First-principles data

| Formula | System | Functional | Remark | Result |
|---|---|---|---|---|
| hydroxylated m-ZrO₂(-111) with 4.5 × 10¹⁴ bridging OH/cm² | reaction O-H* + butanal → O-(butanal·H)*, in-plane cell area 1.33 nm², pressure of the gas 10 Pa | transition-state theory on ωB97M-V//r2SCAN+rVV10 | r2SCAN+rVV10 missed its lab check on sticking probabilities; includes a rearrangement of the surface | log10 of the rate constant of the reaction from the adsorbed state in s⁻¹ (250 °C) 5.3 |
| H-terminated Si(100)-(2×1), one H per surface dimer atom | reaction Si-H* + TiBr4 → Si-TiBr3* + HBr, in-plane cell area 1.18 nm², pressure of the gas 10 Pa | transition-state theory on rev-vdW-DF2//r2SCAN+rVV10 | this method missed its lab check on sticking probabilities; with estimated vibrations | log10 of the rate constant of the reaction from the adsorbed state in s⁻¹ (250 °C) -2.8 |
| α-cristobalite SiO2(101) with 4.9 Si-H per nm² | reaction Si-H* + MoOCl4 → Si-(MoOCl4·H)*, 1.63 nm² cell, gas at 10 Pa | transition-state theory on rev-vdW-DF2//r2SCAN+rVV10 | this method missed its lab check on sticking probabilities; with estimated vibrations | log10 of the rate constant of the reaction from the adsorbed state in s⁻¹ (250 °C) -0.2 |
| a-Al₂O₃ with a surface OH coverage of 7.2 per nm² | reaction O-[C2H6ClSi]* + MoCl5 → O-MoCl4* + [C2H6ClSi]Cl at a full inhibitor layer of dichlorodimethylsilane (bound by SiMe2Cl2 + H* → SiC2H6Cl* + HCl; 3.6 per nm²), less one molecule per cell,, in-plane cell area 1.11 nm², pressure of the gas 10 Pa | transition-state theory on optB88-vdW//r2SCAN+rVV10 | not checked against measurements; an unconfirmed saddle; one patch of a glass that a learned potential made; the slab has a lower form; with estimated vibrations | log10 of the rate constant of the reaction from the adsorbed state in s⁻¹ (400 °C) -0.4 |
| OH-terminated a-WO₃ (4.1 OH/nm²) as a model for tungsten native oxide | reaction Ru(EtCp)2 → C14H17Ru* + H* (by C-H scission; Ru(EtCp)2 = bis(ethylcyclopentadienyl)ruthenium), in-plane cell area 1.46 nm², pressure of the gas 10 Pa | transition-state theory on rev-vdW-DF2//r2SCAN+rVV10 | this method missed its lab check on sticking probabilities; a higher saddle may lie on the way; an unconfirmed saddle; an upper limit; one patch of a glass that a learned potential made; with estimated vibrations | log10 of the rate constant of the reaction from the adsorbed state in s⁻¹ (250 °C) -1.6 |
| Cu₂O(100) model of the Cu native oxide, with 5.6 bridging OH sites per nm² | reaction RuCpEt(CO)2 → C9H9O2Ru* + H* (by C-H scission; RuCpEt(CO)2 = dicarbonyl(cyclopentadienyl)(ethyl)ruthenium), in-plane cell area 1.43 nm², pressure of the gas 10 Pa | transition-state theory on rev-vdW-DF2//r2SCAN+rVV10 | this method missed its lab check on sticking probabilities; with estimated vibrations | log10 of the rate constant of the reaction from the adsorbed state in s⁻¹ (250 °C) 0.6 |
| amorphous HfO2 with 6.7 OH per nm² | reaction [C4H9O3P]H* + HfCl4 → [C4H9O3P]HfCl3* + HCl at a full inhibitor layer of butylphosphonic acid (bound by BuPO3H2 + OH* → PC4H10O3* + H2O; 3.3 per nm²), less one molecule per cell,, 1.19 nm² cell, gas at 10 Pa | transition-state theory on ωB97M-V//r2SCAN+rVV10 | not checked against measurements; one patch of a glass that a learned potential made; the reference layer relaxed to a lower form; with estimated vibrations | log10 of the rate constant of the reaction from the adsorbed state in s⁻¹ (250 °C) 3.7 |
| bare Ru(0001) | reaction [C6H17N2Si]* + HfCp2Cl2 → Cl* + [C6H17N2Si]Hf(C5H5)2Cl* (HfCp2Cl2 = dichlorobis(cyclopentadienyl)hafnium) at a full inhibitor layer of bis(dimethylamino)dimethylsilane (bound by SiMe2(NMe2)2 → SiC6H17N2* + ½ H2; 1.9 per nm²), 1.57 nm² cell, gas at 10 Pa | transition-state theory on optB88-vdW//r2SCAN+rVV10 | not checked against measurements; from a constrained structure, not a true saddle; the true top may be higher; with estimated vibrations | log10 of the rate constant of the reaction from the adsorbed state in s⁻¹ (250 °C) -4.9 |
| bare (111) face of copper | reaction [C6H8]H* + RuO4 → [C6H8]ORuO2(OH)* at a full inhibitor layer of 1-hexyne (bound by BuCCH → C6H9* + ½ H2; 6.1 per nm²), in-plane cell area 1.48 nm², pressure of the gas 10 Pa | transition-state theory on rev-vdW-DF2//r2SCAN+rVV10 | not checked against measurements; an unconfirmed saddle; each molecule is taken to wait as the bound ion; the adsorbed precursor is ionized, so this holds only at about one per cell; with estimated vibrations | log10 of the rate constant of the reaction from the adsorbed state in s⁻¹ (250 °C) 0.4 |
| bare (100) face of TiN | reaction [C4H10O3P]* + Mo(PhEt)2 → [C4H10O3P]Mo(PhEt)* + PhEt (Mo(PhEt)2 = bis(ethylbenzene)molybdenum) at a full inhibitor layer of butylphosphonic acid (bound by BuPO3H2 → PC4H10O3* + ½ H2; 5.6 per nm²), in-plane cell area 1.78 nm², pressure of the gas 10 Pa | transition-state theory on rev-vdW-DF2//r2SCAN+rVV10 | not checked against measurements; from a constrained structure, not a true saddle; with estimated vibrations | log10 of the rate constant of the reaction from the adsorbed state in s⁻¹ (250 °C) -71.8 |
| bare (111) face of platinum | reaction Ru(tmm)(CO)3 → Ru(tmm)(CO)2* + CO* (Ru(tmm)(CO)3 = tricarbonyl(trimethylenemethane)ruthenium) at a full inhibitor layer of ethanol (bound by EtOH → C2H5O* + ½ H2; 4.2 per nm²), less one molecule per cell,, in-plane cell area 1.67 nm², pressure of the gas 10 Pa | transition-state theory on rev-vdW-DF2//r2SCAN+rVV10 | not checked against measurements; from a constrained structure, not a true saddle; the top may be a constrained point on the way into the layer; with estimated vibrations | log10 of the rate constant of the reaction from the adsorbed state in s⁻¹ (250 °C) 2.3 |
| a-MoO₃ with 4.1 OH/nm² (Mo native oxide model) | reaction O-H* + MoO2(acac)2 → O-MoO(OH)(acac)2* (MoO2(acac)2 = bis(acetylacetonato)dioxomolybdenum), in-plane cell area 1.46 nm², pressure of the gas 10 Pa | transition-state theory on optB88-vdW//r2SCAN+rVV10 | r2SCAN+rVV10 missed its lab check on sticking probabilities; an upper limit; from a constrained structure, not a true saddle; one patch of a glass that a learned potential made; with estimated vibrations | log10 of the rate constant of the reaction from the adsorbed state in s⁻¹ (250 °C) 3.8 |
| bare (110) face of tungsten | reaction [C5H4N]* + Hf(OtBu)4 → OtBu* + [C5H4N]Hf(OtBu)3* (Hf(OtBu)4 = tetrakis(tert-butoxo)hafnium) at a full inhibitor layer of pyridine (bound by pyridine → C5H4N* + ½ H2; 4.7 per nm²), in-plane cell area 1.48 nm², pressure of the gas 10 Pa | transition-state theory on optB88-vdW//r2SCAN+rVV10 | not checked against measurements; from a constrained structure, not a true saddle; with estimated vibrations | log10 of the rate constant of the reaction from the adsorbed state in s⁻¹ (250 °C) -69.7 |
| a-TiO₂ with a surface OH coverage of 4.1 per nm² | reaction O-[C3H9Si]* + Ti(NMe2)4 → O-Ti(NMe2)3* + [C3H9Si]NMe2 (Ti(NMe2)4 = tetrakis(dimethylamido)titanium) at a full inhibitor layer of (dimethylamino)trimethylsilane (bound by SiMe3(NMe2) + H* → SiC3H9* + C2H7N; 3.4 per nm²), less one molecule per cell,, in-plane cell area 1.46 nm², pressure of the gas 10 Pa | transition-state theory on HSE06-D3(BJ)//r2SCAN+rVV10 | not checked against measurements; one patch of a glass that a learned potential made; with estimated vibrations | log10 of the rate constant of the reaction from the adsorbed state in s⁻¹ (250 °C) -11.8 |
| bare (110) face of molybdenum | reaction HfCp(OMe)3 → Hf(C5H5)(OMe)2* + OMe* (HfCp(OMe)3 = (cyclopentadienyl)trimethoxohafnium), in-plane cell area 1.12 nm², pressure of the gas 10 Pa | transition-state theory on rev-vdW-DF2//r2SCAN+rVV10 | this method missed its lab check on sticking probabilities; with estimated vibrations | log10 of the rate constant of the reaction from the adsorbed state in s⁻¹ (250 °C) 8.9 |
| a-Ta₂O₅ with a surface OH coverage of 4.7 per nm² | reaction Mo(C6H6)2 → Mo(C6H6)* + C6H6, in-plane cell area 1.27 nm², pressure of the gas 10 Pa | transition-state theory on HSE06-D3(BJ)//r2SCAN+rVV10 | r2SCAN+rVV10 missed its lab check on sticking probabilities; a lower path may exist; a structure isn't fully relaxed; one patch of a glass that a learned potential made; the products lie above the transition state; the slab has a lower form; with estimated vibrations | log10 of the rate constant of the reaction from the adsorbed state in s⁻¹ (250 °C) -7.4 |
| non-crystalline Si₃N₄ with 4.3 surface NH₂ and 4.3 surface NH per square nanometer | reaction N-H* + APTES → N-Si(OEt)2(C3H8N)* + EtOH (APTES = (3-aminopropyl)triethoxysilane), in-plane cell area 1.16 nm², pressure of the gas 10 Pa | transition-state theory on HSE06-D3(BJ)//r2SCAN+rVV10 | r2SCAN+rVV10 missed its lab check on sticking probabilities; a higher saddle may lie on the way; crowded by its periodic images; its edge-sharing tetrahedra may be unusually reactive; one patch of a glass that a learned potential made; the slab has a lower form; with estimated vibrations | log10 of the rate constant of the reaction from the adsorbed state in s⁻¹ (250 °C) -1.0 |
| H-terminated Ge(100)-(2×1), one H per surface dimer atom | reaction SnCl4 → SnCl3* + Cl*, in-plane cell area 1.28 nm², pressure of the gas 10 Pa | transition-state theory on optB88-vdW//r2SCAN+rVV10 | r2SCAN+rVV10 missed its lab check on sticking probabilities; a lower path may exist; with estimated vibrations | log10 of the rate constant of the reaction from the adsorbed state in s⁻¹ (250 °C) 0.7 |